Calculated properties

## NiAs-type CrTe (P63/mmc), (11-20) surface, 4.0 Å film
PBE results
remark: doubtful: it includes the strain energy of another functional's geometry
specific surface energy: 0.2 J/m²

## HfZrS2Te2 (P3m1), neutral Hf-on-Zr antisite, 24-atom cell, from the pure elements
optB88-vdW results
remark: doubtful: it includes the strain energy of another functional's geometry
defect formation energy: 0.1 eV